compound & space group & system & theory & remark & substitutional energy [eV] \\
\hline
SrMg$_{2}$Sb$_{2}$ & P-3m1 & Cd dopant on a Mg site, on 1 of 12 sublattice sites & TPSS & doubtful: it includes the strain energy of another functional's geometry & 0.72 \\
ordered InSb$_{0.75}$As$_{0.25}$ & P-43m & Sn dopant on an In site, on 1 of 16 sublattice sites & r²SCAN & doubtful & 0.73 \\
WMoGe$_{2}$Si$_{2}$ & Cmmm & Sb dopant on a Ge site, on 1 of 12 sublattice sites & SevenNet-0 (machine-learned potential) & - & 1.09 \\
Ni$_{6}$InAs & P4/mmm & Hg dopant on an In site, on 1 of 4 sublattice sites & PBEsol & - & 1.07 \\
HfWTi$_{2}$O$_{8}$ & Pmm2 & In dopant on a Ti site (site 1 of 2), on 1 of 4 sublattice sites & PBEsol & - & 3.92 \\
PtPd3Te4Se4 & P3m1 & S substituting for Se (site 2 of 4), 1 in 12 & PBE & - & 0.26 \\
TiHfCN & I-4m2 & Mo dopant on a Ti site, on 1 of 8 sublattice sites & r²SCAN & - & 2.46 \\
ordered Ga$_{0.8}$Al$_{0.2}$As & R3m & Si dopant on a Ga site (site 4 of 4), on 1 of 16 sublattice sites & PET-OMat-S (machine-learned potential) & - & 0.92 \\
Ba$_{3}$W$_{2}$O$_{9}$ & R-3c & Pb dopant on a Ba site, on 1 of 6 sublattice sites & LDA & - & 4.67 \\
ordered Al$_{0.5}$In$_{0.5}$ & R-3m & Zn dopant on an In site, on 1 of 16 sublattice sites & PBEsol & doubtful: it includes the strain energy of another functional's geometry & -0.08 \\
CaMgSi & Pnma & Ta dopant on a Ca site, on 1 of 8 sublattice sites & PBE & doubtful: it includes the strain energy of another functional's geometry & 2.97 \\
InGaAl₂N₄ & P-42m, No. 111 & Pb_{In} defect, 1 in 4 & PBE & - & 2.77 \\
Pt$_{3}$Bi$_{2}$S$_{2}$ & I2$_{1}$3 & Br dopant on a S site, on 1 of 8 sublattice sites & PBE & - & 0.93 \\
TaMoS$_{2}$Te$_{2}$ & P-6m2 & Br dopant on a Te site, on 1 of 8 sublattice sites & PET-MAD-S 1.6 (machine-learned potential) & doubtful: it includes the strain energy of another functional's geometry & -1.25 \\
AlTlS$_{2}$ & P6$_{3}$/mmc & In dopant on an Al site, on 1 of 8 sublattice sites & PBEsol & - & 1.50 \\
TaNbMo$_{2}$Al$_{12}$ & Pmmm & W dopant on a Mo site, on 1 of 4 sublattice sites & PET-OMAD-S (machine-learned potential) & - & 0.50 \\
LaAuIn & P-62m & Ag dopant on an Au site (next to 6 In and 3 La), on 1 of 9 sublattice sites & PBEsol & - & 0.78 \\
InGa$_{2}$P$_{2}$As & P3m1 & S dopant on a P site (next to 4 Ga), on 1 of 8 sublattice sites & LDA & - & 0.14 \\
CaPbS2 & R-3m & Se substituting for S, 1 in 14 & PBEsol & - & 0.23 \\
Zr$_{3}$O & R-3c & N dopant on an O site, on 1 of 8 sublattice sites & PBE & - & 1.73 \\
In$_{3}$P$_{2}$Sb & P3m1 & Bi dopant on a Sb site, on 1 of 4 sublattice sites & RPBE & doubtful: it includes the strain energy of another functional's geometry & 0.47 \\
InGa$_{3}$Te$_{2}$Se$_{2}$ & P3m1 & Pb dopant on a Ga site (site 2 of 3), on 1 of 12 sublattice sites & PET-OMat-S+D3(BJ) (machine-learned potential) & - & 1.11 \\
ordered Sn$_{0.5}$Ge$_{0.5}$O & P4/nmm & N dopant on an O site (next to 4 Ge), on 1 of 16 sublattice sites & LDA & doubtful: it includes the strain energy of another functional's geometry & 3.29 \\
omeiite (OsAs$_{2}$) & Pnnm & C dopant on an As site, on 1 of 16 sublattice sites & rev-vdW-DF2 & doubtful: it includes the strain energy of another functional's geometry & 3.74 \\